[r²SCAN+rVV10] H-terminated Ge(111) (one H per surface Ge atom), etch step (*Ge)Si(OH)3 + HF(g) → *GeH + SiF(OH)3(g) (HF breaking the last Si-Ge back bond), 1.25 nm² surface cell: transition-state shift in the cell's outward dipole moment, referenced to the surface before the step = -0.21 e Å, Hirshfeld charge on the reacting Ge atom at the transition state = 0.03 e, Hirshfeld charge on the reacting Si atom at the transition state = 0.48 e, Hirshfeld charge on the reacting F atom at the transition state = -0.21 e, Hirshfeld charge on the reacting H atom at the transition state = 0.01 e, Δμ per cell along the outward normal (final minus initial surface, any gaseous product removed) = -0.08 e Å
[HSE06] β-Ga2O3 [C2/m], Al on Ga's site next to a vacancy of O, on the O site with 3 Ga neighbours at a mean 1.91 Å and the Ga site with 6 O neighbours at a mean 2.00 Å, net spin 1 μB at charge +1 and 0 μB at charge 0, in a metastable form at charge 0 (remark: one charge is never the lowest (negative U); the pair isn't bound at some charges; the host also self-traps holes; such energies were too low in their lab check): vertical luminescence energy for valence-band hole capture, initial defect charge 0 = 0.99 eV, vertical hole photoionization energy of the defect in charge state +1 = 4.07 eV
[DD-PBE0 on HSE06 geometries] cassiterite (tin dioxide), substitutional Al impurity at the Sn site paired with a substitutional N impurity at the O site, charge -1, spin 1/2, about C2v symmetry, nucleus: Al with 5 O at 1.92 to 1.97 Å and 1 N at 2.03 Å, part of the defect, 2.03 Å from the atom with the most spin: ²⁷Al quadrupolar coupling constant = 4.00 MHz, atomic spin population (Voronoi partitioning) = -0.005 electrons
[PBEsol at r²SCAN's lattice] quartz-type germania, substitutional Al impurity at the Ge site paired with a substitutional P impurity at the Ge site, charge 0, C1 symmetry, local vibrational mode: the 2nd highest of 12, mainly a stretch of O-P (remark: its lab check passed, but had no case like this): harm. freq. = 1035 1/cm
[ωB97M-V//ωB97X-D3(BJ)] intermediate complex in the gas-phase insertion reaction of TiF₄ with GeH₂ forming Ti(GeH₂F)F₃, 2S+1 = 1, bonds present: old and new, off-path structure (remark: not checked against measurements): enthalpy minus the summed enthalpies of the isolated reactants, all at 298 K = -58.2 kJ mol⁻¹
[HSE06 ΔSCF on r²SCAN geometries] amorphous InGaZnO_x (In/Ga/Zn molar ratio 5/1/3), nearest metal to an H on metal at interstitial H (charge -1) (remark: not checked against measurements; a learned potential made the glass; some sites include a lasting rearrangement of the glass; most sites probably have a lower form): 1σ spread of the In 3d core-level binding-energy shift over 13 sites where that atom is In = 0.20 eV, 1σ spread of the Zn 2p core-level binding-energy shift over 11 sites where that atom is Zn = 0.19 eV
[RPBE + harmonic transition-state theory on rescaled r²SCAN geometries and vibrations] zirconium diboride (ZrB₂) [P6/mmm, No. 191], migration of the O interstitial, transport along [001], the axis of lowest mobility (remark: not checked against measurements): base-10 logarithm of the diffusivity D (m²/s) at 100 °C = -21.2, base-10 logarithm of the diffusivity D (m²/s) at 400 °C = -14.6, base-10 logarithm of the diffusivity D (m²/s) at 800 °C = -11.7, activation energy for diffusion from the Arrhenius slope at 400 °C = 1.09 eV, log10 D_0 (D_0 in m²/s, T = 400 °C) = -6.4
[r2SCAN] amorphous indium zinc oxide with an atomic In:Zn ratio of 2:1, O atom (bonded to 2 In and 1 Zn; 3.75 Å from the defect) at interstitial H (charge -1; as a hydroxyl; nearest metals Zn at 2.4 Å, Zn at 2.7 Å, Zn at 2.7 Å, In at 2.8 Å and In at 2.9 Å) (remark: such values missed their lab check; a learned potential made the glass; it may ionize in a larger cell; metals trap two of the electrons, and in HSE06 such forms are almost never as stable as charge +1; includes a lasting rearrangement of the glass): ¹⁷O C_Q = 5.12 MHz, electric-field-gradient (EFG) asymmetry η = 0.58
[HSE06] magnesium oxide (MgO), substitutional F impurity at the O site paired with a substitutional Sc impurity at the Mg site, charge +1, spin 1/2, about C2v symmetry, nucleus: Sc with 5 O at 2.12 to 2.20 Å and 1 F at 2.26 Å, part of the defect and with the most spin (remark: transition-metal guests' couplings missed their lab check; the orbital term is left out, and may be large): isotropic ⁴⁵Sc hyperfine coupling constant A_iso = -139 MHz, anisotropic hyperfine constant b of ⁴⁵Sc (A∥ = a + 2b) = -41.5 MHz
[DD-RSH-CAM] cubic lanthana [Ia3̄, No. 206], substitutional S impurity at the O site (remark: r2SCAN misplaces the host's 4f levels; the host's gap may be too wide): (+2/0) CTL above the VBM = 2.72 eV, (+2/0) CTL below the CBM = 3.49 eV, (0/−1) CTL above the VBM = 5.43 eV, (0/−1) CTL below the CBM = 0.78 eV
[PW6B95-D3(BJ)//ωB97X-D3(BJ)] reactant complex of the gas-phase oxidative addition Cu(hfac) + CH3CH2I → Cu(C2H5)(hfac)I, singlet; hfac: hexafluoroacetylacetonate (remark: not checked against measurements): enthalpy minus the summed enthalpies of the isolated reactants, all at 298 K = -106.2 kJ mol⁻¹
[RPBE//r²SCAN+rVV10] SiO₂(101) surface (α-cristobalite) bearing 4.9 OH/nm² as single silanols, reaction O-BMe2* + O3 → O-BMe(OOOMe)* (oxidant's insertion; following O-H* + BMe3 → O-BMe2* + CH4; the grafted B is bonded to one O of the surface), 1.63 nm² surface cell (remark: not checked against measurements; a barrierless path may exist; a lower path may exist; one determinant describes ozone poorly; other bonds change too): activation energy from the adsorbed state = 0.13 eV, apparent activation energy (TS relative to the separated reactants) = 0.32 eV, reverse activation barrier E_a(rev) = 2.66 eV, overall energy barrier (largest rise from any state to a later one) = 0.32 eV